Simulation summary

| Formula | Space group | Functional | Net magnetic moment [μB/atom] |
|---|---|---|---|
| Mn4Sr3BaO12 | R-3m, no. 166 | r²SCAN | 0.00 |